* Br6 Na1 Sn1 Tl1 (space group #163): r2SCAN+rVV10 dNN(Sn–Br) 2.63 angstrom, dNN(Na–Br) 2.93 angstrom, dNN(Tl–Br) 3.24 angstrom
* Cr2 O8 Rb1 Sc1 (space group #164): r2SCAN meta-GGA dNN(Cr–O) 1.60 angstrom, dNN(Sc–O) 2.08 angstrom, dNN(Rb–O) 3.04 angstrom
* In1 Pd1 Sm1 (space group #189): r2SCAN meta-GGA dNN(Pd–In) 2.78 angstrom, dNN(Sm–Pd) 3.05 angstrom
* Fe3 Ni12 Zn1 (space group #123): r2SCAN meta-GGA dNN(Fe–Ni) 2.45 angstrom, shortest Ni–Ni bond length 2.47 angstrom, dNN(Ni–Zn) 2.49 angstrom
* Pd1 Pt1 Sn1 Sr1 (space group #160): r2SCAN meta-GGA dNN(Pt–Sn) 2.69 angstrom, dNN(Pd–Sn) 2.71 angstrom, dNN(Sr–Pd) 3.11 angstrom
* Tl3CaIn3I8 (space group R-3m): r2SCAN+rVV10 dNN(Ca–I) 3.16 angstrom, dNN(In–I) 3.43 angstrom, dNN(Tl–I) 3.46 angstrom
* Ca3Ni8In (space group R3m): r2SCAN meta-GGA shortest Ni–Ni bond length 2.44 angstrom, dNN(Ca–Ni) 2.86 angstrom, dNN(Ni–In) 2.89 angstrom
* Ag1 Au4 Ca2 Sn3 (space group #115): r2SCAN meta-GGA dNN(Au–Sn) 2.61 angstrom, dNN(Ag–Au) 2.75 angstrom, dNN(Ca–Sn) 3.48 angstrom